- MgB2S4 in I4/m: r2SCAN formation energy -0.75 eV/atom
- Cd5ZnS5Te in Cm: HSE06 computed widest gap near the Fermi level 1.400 eV, computed gap between filled and empty levels 1.400 eV
- Pt2SSe2Te in P21, sheet, 4 layers: rVV10 (remark: doubtful: the gap is so narrow that the bands may be inverted) hole mass (harmonic mean over directions) 0.906 m_e
- La4SnAsS2 in P2/m: LDA density of states within about 0.4 eV of the Fermi level 0.334 states/eV per atom
- TiNbWAl in F-43m, (110) surface, 11.2 Å film: r2SCAN density of states within about 0.2 eV of the Fermi level 0.606 states/eV per atom
- RuRh5Al6 in Immm, (001) surface plane, 6.3 Å thick film: PBEsol (remark: doubtful) density of states within about 0.2 eV of the Fermi level 0.451 states/eV per atom
- orthorhombic SrCuO2, W incorporated on the Cu sublattice, dopant: W, 12.5%: r2SCAN density of states within about 0.4 eV of the Fermi level 0.192 states/eV per atom
- Zr2RuZn in P4/mmm: PET-MAD-S 1.6 (machine-learned potential) (remark: without LO-TO splitting) highest zone-center phonon frequency 202 cm-1